Calculated properties

crystal & system & theory & remark & result \\
\hline
In-Ga-O in the amorphous phase (In:Ga at. ratio 1:2) & O atom (bonded to 3 Ga; to 1 In and 2 Ga without the defect; 2.08 Å from the defect) at an O vacancy (charge +2; the missing O was bonded to 4 Ga; nearest metals Ga at 2.1 Å, Ga at 2.1 Å, Ga at 2.1 Å, Ga at 2.2 Å and Ga at 3.3 Å) & r2SCAN & such values missed their lab check; a learned potential made the glass & ¹⁷O quadrupole coupling constant (C_Q) 4.39 MHz; electric field gradient asymmetry parameter 0.59 \\
the reaction NH2* → NH* + H* on Mo(110) precovered with 12.5 NH per nm² & 1.12 nm² cell & optB88-vdW//rev-vdW-DF2 & the same calculation in rev-vdW-DF2 missed its lab check on clean surfaces' barriers; the layer rearranges into a higher form than its reference, and a lower one may exist; the barrier may be too high, as the path starts above the reactants' lowest state & E$_{a}$ of the reverse step, with the products adsorbed apart as the reference 1.43 eV \\
reaction Ru(C2H5)Cp(CO)2* + O* → Ru(cyclo[CCHCHCHCH])(C2H5)(CO)2* + OH* on Ru(0001) & - & optB88-vdW//rev-vdW-DF2 & this method puts whole depositions too far uphill; a ligand is bound by another atom than usual & energy change of the surface reaction, each species adsorbed on its own -0.75 eV \\
Si(111) surface with each topmost Si atom capped by one CH$_{3}$ & surface C atom (bonded to 3 H, and to C of the adsorbate; 2.1 Å above the adsorbate-free surface's top heavy atom) beside reacted CO2 (turned into C2H3O2 (with CH3 from the slab, on Si)), adsorbed at a surface density of 0.87 × 10¹⁴ per cm² & r²SCAN ΔSCF on r²SCAN+rVV10 geometries & other products may be lower & C 1s binding energy (referenced to the vacuum level of the adsorbate-free surface, calibrated to one measured line) 289.77 eV \\
Be-doped wurtzite ZnO with Be on 16.7% of cation sites & unstressed, one Zn$_{40}$Be$_{8}$O$_{48}$ SQS, +P to −P along the lowest unconstrained path located, 48 f.u. switched & r²SCAN+rVV10 & - & cell volume per cation at the saddle point 21.90 Å^3; axial ratio c/a at the transition state 1.624; calculated band gap (at the transition state) 1.75 eV \\
gas-phase dissociative electron attachment e⁻ + Ru(allyl)I(CO)2 → Ru(allyl)I(CO)⁻ + CO & - & B2GP-PLYP-D3(BJ)//ωB97X-D3(BJ) & not checked against measurements & thermodynamic threshold energy at 0 K -0.48 eV \\
elementary step *SiClF$_{3}$ → *SiClF$_{2}$ + *F on the Si/Ti-terminated (131) facet of TiSi$_{2}$ (C54 structure, a < b < c) & - & harmonic transition-state theory on optB88-vdW//rev-vdW-DF2 & the same calculation in rev-vdW-DF2 missed its lab check on barriers; DFT didn't follow the whole path & base-10 logarithm of the forward reaction rate constant in s⁻¹ at 200 °C 9.8; base-10 logarithm of the forward reaction rate constant in s⁻¹ at 300 °C 10.2; base-10 logarithm of the forward reaction rate constant in s⁻¹ at 400 °C 10.5; log10 of the site-normalized backward rate constant in s⁻¹ at unit coverages, 300 °C -5.2; log10 γ at 300 °C, γ = reaction probability per gas-surface collision -0.4 \\
the gas-phase ion-pair formation e⁻ + GeFBr → GeBr⁺ + F⁻ + e⁻ & - & B2GP-PLYP-D3(BJ)//ωB97X-D3(BJ) & not checked against measurements & thermodynamic threshold energy at 0 K 9.26 eV \\